DFT results

Task: estimate the r2SCAN result for neutral antisite Si on the Cr sublattice (Si_{Cr}) in B20 chromium monosilicide (32-atom cell).
Answer: DOS within ~0.4 eV of EF 0.859 states/eV per atom

Task: estimate the LDA result for tricobalt tetrasulfide (space group #141).
Answer: DOS within ~0.4 eV of EF 0.679 states/eV per atom

Q: What does PBE give for Zr3ScN4 (space group #221)?
A: The DOS within ~0.4 eV of EF is 0.302 states/eV per atom.

Q: What does PBEsol give for neutral H at an interstitial site (H_{i}) in WGeSi (space group #129) (24-atom cell)?
A: The DOS within ~0.4 eV of EF is 0.196 states/eV per atom.

Q: What does r2SCAN give for Au substituting for Ni (site 5 of 5) in Pt3Ni5Si8 (space group Pm) (1 in 10)?
A: The DOS within ~0.4 eV of EF is 0.299 states/eV per atom.

Task: estimate the PBEsol result for Pt (space group Fm-3m) (remark: doubtful).
Answer: DOS within ~0.4 eV of EF 1.493 states/eV per atom

Task: estimate the r2SCAN result for TaSi5C6 (space group #156).
Answer: DOS within ~0.4 eV of EF 0.156 states/eV per atom

Q: What does LDA give for a Ni atom occupying a Co lattice site (Ni_{Co}) in zirconium cobalt hydride (space group #63) (25% Ni)?
A: The DOS within ~0.4 eV of EF is 0.412 states/eV per atom, the spin polarization near the Fermi level is -5.13 %, the M_tot per cell is 1.294 μ_B and the maximum local spin moment is 0.445 μ_B.

Q: What does SCAN give for Zr4Co7Ge6 (space group #229)?
A: The DOS within ~0.4 eV of EF is 0.458 states/eV per atom.

Q: What does PBEsol give for In substituting for Ga in Ti2Ga (space group P63/mmc) (1 in 12)?
A: The DOS within ~0.4 eV of EF is 1.079 states/eV per atom.

Q: What does PBEsol give for a P atom occupying a S lattice site (P_{S}) in Cd3SSe2 (space group #164) (1 in 4) (remark: doubtful: the average over energy may be far from the value at the Fermi level itself, and can even change the other way)?
A: The DOS within ~0.4 eV of EF is 0.320 states/eV per atom.

Q: What does rev-vdW-DF2 give for TiMoSi4 (space group #22)?
A: The DOS within ~0.4 eV of EF is 0.365 states/eV per atom.

Task: estimate the PBEsol result for neutral antisite Ag on the Sr sublattice (Ag_{Sr}) in SrAg4PSb (space group #160) (28-atom cell).
Answer: DOS within ~0.4 eV of EF 0.181 states/eV per atom

Task: estimate the vdW-DF-cx result for AlNbCSi (space group R3m).
Answer: DOS within ~0.4 eV of EF 0.291 states/eV per atom

Q: What does r2SCAN give for As substituting for Si (site 1 of 4) in Ti2SiGe (space group Pm) (1 in 8)?
A: The DOS within ~0.4 eV of EF is 0.539 states/eV per atom.

Q: What does PBE give for a neutral missing Nb atom (v_{Nb}) (site 2 of 2) in NbSiC2 (space group #156) (32-atom cell)?
A: The DOS within ~0.4 eV of EF is 0.274 states/eV per atom.

Task: estimate the PBE result for a Mo atom occupying a Nb lattice site (Mo_{Nb}) in NbPb2 (space group #180) (11.1% Mo).
Answer: DOS within ~0.4 eV of EF 0.640 states/eV per atom

Q: What does PBE give for PdNi (space group #166)?
A: The DOS within ~0.4 eV of EF is 1.482 states/eV per atom, the spin polarization near the Fermi level is -63.94 % and the maximum local spin moment is 0.828 μ_B.

Task: estimate the PBE result for a Cl atom occupying a P lattice site (Cl_{P}) in ThCr2Si2-type LaCo2P2 (10% Cl).
Answer: DOS within ~0.4 eV of EF 0.805 states/eV per atom

Q: What does PBEsol give for a N atom occupying a B lattice site (N_{B}) in Fe2AlB2 (space group #65) (10% N)?
A: The DOS within ~0.4 eV of EF is 0.505 states/eV per atom, the spin polarization near the Fermi level is -3.42 %, the M_tot per cell is 8.286 μ_B and the maximum local spin moment is 1.113 μ_B.

Task: estimate the PBEsol result for Ge substituting for Sb in GaAlPSb (space group R3m) (14.3% Ge).
Answer: DOS within ~0.4 eV of EF 0.121 states/eV per atom

Q: What does MS2 give for MoVS4 (space group #187)?
A: The DOS within ~0.4 eV of EF is 0.172 states/eV per atom, the spin polarization near the Fermi level is -32.59 % and the maximum local spin moment is 0.839 μ_B.

Q: What does r2SCAN give for an As atom occupying a Sn lattice site (As_{Sn}) in NaCl-type tin antimonide (1 in 16)?
A: The DOS within ~0.4 eV of EF is 0.427 states/eV per atom.

Task: estimate the r2SCAN result for Mo (space group Im-3m).
Answer: DOS within ~0.4 eV of EF 0.591 states/eV per atom